First-principles data

| compound | symmetry | case | theory | remark | result |
|---|---|---|---|---|---|
| α-cristobalite SiO2(101) with 4.9 single silanols per nm² | - | Nb atom (bonded to 5 O, and to O of the surface) of intact adsorbed Nb(OEt)5, coverage 0.61 per nm² | r2SCAN+rVV10 | - | shortest Nb–O bond length 1.88 Å; largest bond length d(Nb–O) 2.00 Å; bond length between adsorbate Nb and surface O 2.38 Å; perpendicular height above the outermost heavy atom of the adsorbate-free substrate 2.2 Å |
| CuCl$_{2}$(001) facet | - | reaction Cu* + 2 Cl* + 2 Hacac(g) → Cu vacancy + Cu(acac)2(g) + 2 HCl(g) at a top Cu atom (originally bonded to 4 Cl), A = 1.67 nm² per surface cell | r2SCAN+rVV10 | this method missed its lab check on which materials etch; a lower magnetic state may exist | net reaction energy per atom removed 3.10 eV |
| SiHI* ⟶ SiI* + H* dissociation on the mixed Ru/Si-terminated (110) facet of RuSi (CsCl type) | - | - | r2SCAN+rVV10//rev-vdW-DF2 | not checked against measurements | reaction energy at infinite separation of the adsorbed species -0.03 eV |
| TiN(111), with a full layer of O in the places of the next N, and H on one O in three | - | adsorbed product of the step O-H* + MoO2Cl2 → O-MoO2Cl* + HCl, coverage 1.08 per nm² | r2SCAN on r2SCAN+rVV10 geometries | an idealized termination; the product may have lower forms | post-adsorption work function φ 4.73 eV |
| Co | P6$_{3}$/mmc, No. 194 | cleavage along a (0001) plane doped with Ag at Co sites, Ag areal density 4.78 nm⁻², i.e. 1 per 4 in-plane primitive cells, uncharged cell, interlayer spacing 1.98 Å at the cut | r2SCAN+rVV10 on rescaled PBEsol geometries | not checked against measurements | relaxed work of separation W$_{sep}$ (both surfaces combined) 4.08 J m-2 |
| underdense amorphous InGaZnO$_{4}$ of density 4.75 g/cm³ | - | Zn atom (bonded to 4 O; 3.57 Å from the defect) at an O vacancy (charge 0; the missing O was bonded to 3 In and 1 Ga; nearest metals In at 2.0 Å, Ga at 2.0 Å, In at 2.2 Å, In at 2.5 Å and Zn at 3.5 Å) | DFT (r2SCAN) | such values missed their lab check; a learned potential made the glass; the sign means little, as η is near 1 | nuclear quadrupole coupling constant C_Q of ⁶⁷Zn -20.2 MHz; η (EFG) 0.99 |
| H-transfer step from adsorbed SiH$_{3}$OH to the Ru(10$\bar{1}$5) surface, SiH$_{3}$OH* → SiH$_{2}$OH* + H* | - | - | rev-vdW-DF2 | this method missed its lab check; it probably has a faster way to split; no saddle, as the path falls straight to the products; a reactant or product has no intact minimum | maximum energy along the proposed reaction path, relative to the gas-phase reactant -2.90 eV |
| β-Si$_{3}$N$_{4}$(0001) with mixed NH$_{2}$ (6.0 per nm²) and NH (6.0 per nm²) termination | - | reaction N-H* + ZrCl4 → N-ZrCl3* + HCl (first ligand exchange), lateral cell area of 1.50 nm² | r2SCAN+rVV10 | - | ΔZPE of the transition state relative to the separated reactants -0.08 eV; ZPE contribution to the overall reaction energy, with reactants and products both at infinite separation -0.12 eV |
| amorphous mixed oxide of indium, gallium and zinc in the atomic proportions 2:2:1 | - | O atom (bonded to 1 In and 2 Ga at 1.85 to 2.15 Å), defect-free, melt-quenched sample 3 | HSE06 on r2SCAN geometries | such values missed their lab check; a learned potential made the glass | C_Q(¹⁷O) 4.30 MHz |
| m-HfO$_{2}$ | - | iron atom occupying a hafnium lattice site, charge -1, spin 5/2, about C1 symmetry, nucleus: O with 3 Hf at 2.13 to 2.24 Å and 1 Fe at 2.17 Å, 2.17 Å from the atom with the most spin | DD-PBE0 on HSE06 geometries | - | ¹⁷O isotropic hyperfine coupling constant -8.43 MHz; anisotropic part b of the ¹⁷O hyperfine interaction (A∥ = a$_{iso}$ + 2b) -2.19 MHz; electric quadrupole interaction constant eQV_zz/h of O-17 -1.17 MHz; Voronoi spin population of the atom 0.072 electrons |
| the aqueous cleavage of the Zr-N bond of Zr(OH)3-NH2 (a cluster model of the oxidised surface of a nitride of Zr) by F⁻ | - | 3 further explicit waters, etchant at 1 mol/L, a path on which the metal first binds the new group | r2SCAN-D4/SMD//B3LYP-D4 | this method missed its lab check; the metal has fewer neighbors than in many solids, so may react far more easily than its film; the metal may hold too few waters; ωB97M-V's barriers on metals are below measured ones | free energy of activation ΔG$_{act}$ (25 °C, max. rise from reactants or any prior minimum) 34.5 kJ mol⁻¹; log10 of the reaction rate per bond in 1/s from the Eyring equation at 25 °C with 1 M etchant 6.7 |
| amorphous mixed oxide of indium, gallium and zinc in the atomic proportions 2:1:1 | - | O atom (bonded to 1 In, 1 Ga and 1 Zn; 3.82 Å from the defect) at interstitial H (charge -1; as a hydroxyl; nearest metals In at 2.6 Å, Zn at 2.6 Å, In at 2.6 Å, In at 2.6 Å and Zn at 2.7 Å) | LAK on r2SCAN geometries | such values missed their lab check; a learned potential made the glass; it may ionize in a larger cell; metals trap two of the electrons, and in HSE06 such forms are almost never as stable as charge +1 | C_Q(¹⁷O) 5.29 MHz |
| diamond cubic Si | Fd-3m | S on Si's site, charge +1, spin 1/2, about C3v symmetry, nucleus: Si with 3 Si at 2.35 Å and 1 S at 2.42 Å, 3.97 Å from the atom with the most spin | r2SCAN on HSE06 geometries | - | Voronoi spin population of the atom 0.101 electrons |
| otherwise adsorbate-free β2(2×4) GaAs(001) | - | reaction AsH3(g) + CH3* → AsH2* + CH4(g) (exchange with a surface group; the molecule's H atom bonds to the surface group's C atom, and the rest of the molecule stays on the surface) at a surface Ga atom at the trench's edge, neighbouring As atom carrying H, lateral cell area 2.55 nm² | RPBE//r2SCAN+rVV10 | not checked against measurements | forward reaction barrier from the adsorbed state 1.39 eV; ΔE$_{TS}$ with reactants at infinite separation as reference 1.39 eV; reverse reaction barrier relative to the adsorbed product state 1.47 eV |
| gas-phase diatomic SrI dissociating to Sr + I | - | - | r2SCAN-D4//ωB97X-D3(BJ) | not checked against measurements; the neutral has a lower form | energy required to break the bond at T = 0 K 3.23 eV |
| Cu(111) surface reaction CF3COCHCOCF3(ad) → CF$_{3}$C(O)CC(CF$_{3}$)O(ad) + H(ad) | - | hfac: hexafluoroacetylacetonate | rev-vdW-DF2 | this method missed its lab check | intrinsic activation energy of the surface step, from the adsorbed reactant 1.15 eV |
| Mo(110) (clean surface) | - | C atom (bonded to 3 H and C; one of 2 alike) of intact adsorbed iPrOH, coverage = 0.89/nm2 | PBEsol ΔSCF on r2SCAN+rVV10 geometries | not checked against measurements; the hole is probably overscreened in this small cell | core-level C 1s binding-energy shift (relative to C bonded to 3 H and C in gaseous iPrOH, after adding the adsorbate-free surface's work function) -0.41 eV |
| lone ruthenium atom on a free-standing one-layer h-BN membrane with a 21.8° pentagon/heptagon tilt grain boundary of the B-B bonded type | - | as adsorbed, incident from above, supercell with 96 atoms in the sheet | r2SCAN+rVV10 | the cell has a second, opposite boundary | energy of the highest occupied state referenced to the atom-side vacuum level -4.50 eV; LUMO energy referenced to vacuum at the atom-bearing face -2.82 eV |
| Si-N bond-breaking reaction in wet etching of silicon nitride (modeled as a Si(NHSiH$_{3}$)$_{2}$F-NHSiH$_{3}$ cluster) by aqueous HF$_{2}$⁻ with NH$_{4}$⁺ | - | 3 additional explicit water molecules, 1 M preassociated etchant, associative pathway | r2SCAN-D4/SMD//B3LYP-D4 | this method missed its lab check | relative Gibbs energy of the post-reaction complex (25 °C, separated reactants as zero) -43.8 kJ mol⁻¹ |
| solid In(C13H20N2O2)Cl (C13H20N2O2 has SMILES CC([O-])=CC(C)=NCCCN=C(C)C=C(C)[O-]) | - | molecular crystal in the P$\bar{1}$ structure, primitive cell of 4 formula units | rev-vdW-DF2 | this method missed its lab check on differences between like compounds; this functional's sublimation energies depend on the pseudopotentials | vibrationless sublimation energy Δ$_{sub}$E at 0 K 154.0 kJ mol⁻¹; heat of sublimation at 298 K (approximated as static energy − 2RT) 149.1 kJ mol⁻¹; energy required to separate the crystal into isolated molecules frozen at their crystal geometry 167.3 kJ mol⁻¹; molecular relaxation energy (gas-phase minimum minus isolated molecule at its crystal geometry) -13.2 kJ mol⁻¹ |
| Mo(110) (bare) versus SiOCH, represented by methylated amorphous SiO$_{2}$ with 2.8 Si–CH$_{3}$ and 1.4 OH per nm² | - | initial uptake of bis(ethylcyclopentadienyl)ruthenium after the inhibitor butylphosphonic acid (100 Pa; a full layer wherever it stays), precursor partial pressure 10 Pa | transition-state theory on optB88-vdW//r2SCAN+rVV10 (no better than guessing on published processes) | r2SCAN+rVV10 missed its lab check on sticking probabilities; first steps on ideal surfaces, not a film's selectivity; one patch of a glass that a learned potential made; the slab may have a lower form; this approach missed its lab check on selectivity; uptake on Mo(110) may be too low | log10 of the relative uptake rate on Mo(110) versus SiOCH at 150 °C -75.5; log10 of the relative uptake rate on Mo(110) versus SiOCH at 250 °C -61.4 |
| solution-phase equilibrium [VOF$_{2}$(H$_{2}$O)$_{3}$]⁺ ⇄ [VOF$_{2}$(OH)(H$_{2}$O)$_{2}$] + H⁺ (solvent: water) | - | - | PBE0-D3(BJ)/SMD//B3LYP-D4 with no outer waters and a literature proton hydration energy | the same calculation in ωB97M-V/SMD missed its lab check; the method's mean absolute error on like measurements is 4.1 log units | acid ionization constant (pK_a) at 25 °C -9.5 |
| InAl$_{7}$N$_{8}$ | Cm, No. 8 | tantalum in an interstitial position, atomically ordered alloy | DD-RSH-CAM | this charge state isn't settled | shortest Ta–N separation, defect charge +5 1.97 Å; shortest Ta–N separation, defect charge +4 1.89 Å; shortest Ta–N separation, defect charge +3 2.05 Å; shortest Ta–N separation, defect charge +2 2.07 Å; shortest Ta–N separation, defect charge +1 2.03 Å; shortest Ta–N separation, defect charge 0 2.07 Å |
| ZrAl | Cmcm | randomly placed Zr atoms on Al sites, 6.2 per 100 lattice sites, or 12% of the Al sites, atoms at rest, averaged over directions | PBEsol + Kubo-Greenwood | not checked against measurements | residual electrical resistivity 132 μΩ cm; residual resistivity per unit defect concentration 21 μΩ cm per % of sites |
| m-ZrO$_{2}$ | - | chromium atom occupying a zirconium lattice site, overall spin moment 3 μB when the defect charge is -1, 4 μB when it is -2 | HISS + one-dimensional multiphonon theory with HSE06 coupling | one vibration describes it poorly; such values missed their lab check badly, and real capture can be far faster | direct non-radiative multiphonon capture cross-section for electrons at 300 K, defect initially in charge state -1 2.2e-17 cm² |
| amorphous mixed oxide of indium, gallium and zinc in the atomic proportions 1:2:1 | - | Ga atom (bonded to 4 O at 1.82 to 1.87 Å), defect-free, melt-quenched sample 2 | LAK on r2SCAN geometries | such values missed their lab check; a learned potential made the glass | ⁷¹Ga C_Q -13.0 MHz |
| monoclinic P21/c HfO$_{2}$ with 6.25% cation-site Gd doping and 1.56% of O sites vacant for charge compensation | - | epitaxially strained to the (111) plane of the polar phase at -1% biaxial strain, in its own lowest-energy orientation, single Hf$_{30}$Gd$_{2}$O$_{63}$ SQS | r2SCAN+rVV10 | the monoclinic phase is strongly distorted | average effective coordination number of Gd 6.6; average bond length of Gd 2.312 Å; average effective coordination number of Hf 6.3; average bond length of Hf 2.115 Å; average effective coordination number of O 3.2; average bond length of O 2.125 Å |
| amorphous SiOₓ with x = 1.75 (modelled as Si40O70) | - | reaction Si-Si + H2O → Si-OH + H-Si of one molecule with one Si-Si bond, at one 2.29 Å bond picked for a low transition state and as typical, with the attacked Si bonded to 3 O and 1 Si, and the leaving Si to 3 O and 1 Si at angles of 100°, 109° and 120° to the bond, with the molecule beside it, before it reacts | r2SCAN+rVV10 | the glass is a bond-switching model | attacked silicon to leaving silicon distance 2.29 Å; d(Si–O) between the attacked atom and the O from the molecule 2.39 Å; distance between the O of the molecule and the transferred H 0.97 Å; distance between the leaving Si and the transferred H 2.63 Å |
| substitutional molybdenum on an zirconium site in a-Ni$_{50}$Zr$_{50}$ | - | mean across local environments, one per site | RPBE on r2SCAN geometries | the same calculation in r2SCAN missed its lab check; a learned potential made the glass; only 1 site gave a value; sites were chosen for an easy hop of the host's atom | E$_{a}$(vacancy hop) − E$_{a}$(Zr self-hop), from barrier difference minus vacancy binding 0.89 eV |
| solid Ru3(CO)12 | - | molecular crystal, space group P21/c, 4 formula units per primitive cell | rev-vdW-DF2 | - | dens. 2.545 g/cm3; lattice repeat distance along the unique axis 14.691 Å; lowest non-acoustic phonon frequency at the Gamma point 22 1/cm |
| gas-phase reaction GeCl3(Me-amd) → GeCl2(Me-amd) + Cl | - | Me-amd: N,N'-dimethylacetamidinato | CCSD(T)//PBE0-D3(BJ) | - | reaction enthalpy for bond cleavage at 298 K 368.2 kJ mol⁻¹ |
| dissociative electron attachment to gas-phase SeOF$_{3}$ yielding O⁻ and SeF$_{3}$ | - | - | PBE0-D3(BJ)//ωB97X-D3(BJ) | not checked against measurements | 0 K thermochemical threshold energy 1.29 eV |